DFT results

Compound	Space group	System	Method	Result
(11-20)-oriented Ni2Ag2In5Bi surface	P3m1	9.0 Å film	HISS	theoretical band gap 0.00 eV
BaZnTiSe4	P4/nbm	-	BEEF-vdW	electron effective mass 1.24 m_e
Y6Ru5Ag	-	(001) slab, about 7 Å thick ({110} on the underlying cubic axes), with Rh for the outermost Ru	HSE	theoretical band gap 0.00 eV
Sc2IrNi2Pt	C2/m	-	SOGGA	formation energy -0.74 eV/atom